Computed values

[optB88-vdW//rev-vdW-DF2] dissociation step Co(CO)(NO)(ad) → Co(NO)(ad) + CO(ad) on Co/Si-terminated CoSi(100) precovered with 15.4 × 10¹⁴ Si atoms/cm², simulation cell of 1.17 nm² in the surface plane (remark: the same calculation in rev-vdW-DF2 missed its lab check on clean surfaces' barriers; the surface itself rearranges; the layer rearranges into a higher form than its reference, and a lower one may exist): activation barrier from the adsorbed reactant = 1.30 eV
[LAK + Landauer transport] O at a symmetric tilt GB (Σ11, GB plane (113), rotation axis [11̄0]) in Mo (bcc), interstitial site, solute coverage 1.01 atoms/nm² (remark: the same calculation in r2SCAN missed its lab check on pure metals' clean boundaries; may not be converged): specific resistance added to the clean boundary's = 0.087 fΩ m², specific resistance = 0.997 fΩ m², mean electron reflection probability = 53.9 %, Landauer conductance per area = 0.5412 ×10¹⁵ S/m²